DFT results

ordered W₀.₇₅Mo₀.₂₅S₂ in No. 6, freestanding sheet, 2 layers
functional: r²SCAN+D3(BJ)
cleaving energy: 0.48 J/m^2

CaCuBN in No. 129, neutral boron vacancy defect, 32-atom cell, from the pure elements
functional: r²SCAN+D3(BJ)
E_f: 2.72 eV

Ca₃ScAu₄ in No. 123
functional: WC
calculated band gap: 0.00 eV

TaAs in No. 109, zirconium at the tantalum position, 1 in 18
functional: r2SCAN
remark: doubtful
ΔE_sub: -1.05 eV

KInBr₃ in No. 147, calcium at the potassium position (9-fold site), 1 in 8
functional: PBEsol
remark: doubtful: the moment doesn't fit the electron count, so bands are partly filled on this k-mesh
net spin magnetic moment per cell: 0.778 μ_B
highest spin moment of any atom: 0.142 μ_B

Ca₂Ir₂In, (100)-oriented film, about 10 Å thick (on the ordered crystal's own axes), with Ba for the outermost Ca
functional: WC
DOS within ~0.2 eV of E_F: 0.589 states/eV per atom

Ti2Ge in I4/mcm, (101) surface, 11.7 Å film
functional: r2SCAN
DOS within ~0.2 eV of E_F: 0.657 states/eV per atom

AlB2-type YB₂ in No. 191, tungsten at the yttrium position, 1 in 18
functional: r²SCAN+SOC
DOS within ~0.4 eV of E_F: 0.268 states/eV per atom